When the band of the rock of CH3 bonded to Al (the higher in wavenumber of 2 such; 3 modes per cell) at the reacting site after the step O-SiMe3* + [AlMe2(OiPr)]2 → O-Al2Me3(OiPr)2* + SiMe4 (earlier: SiMe3(NMe2) binds at O-H and loses NMe2 as HNMe2) on α-cristobalite SiO2(101) with 4.9 single silanols per nm² (1.6 nm² cell) is calculated with GGA-PBEsol (remark: not checked against measurements; the product may have lower forms; less sure, as it couples to atoms that were held; rough, from few k-points), the infrared intensity (per cell, summed over both in-plane directions) is 330 km/mol.
When the band of the wag of SiH2 bonded to C and Ge (mixed with the rock of CH3 bonded to Si; Si-C stretch of CH3 bonded to Si; one mode per cell) at the reacting site after the step SiH3CH3(g) → SiH2CH3* + H* (at two bonded surface atoms (bare Ge and bare Ge)) on H/Si(110) (H-capped everywhere but the reacting site) (1.3 nm² cell) is calculated with GGA-PBEsol (remark: not checked against measurements; the product may have lower forms; rough, from few k-points), the infrared intensity (per cell, summed over both in-plane directions) is 16 km/mol.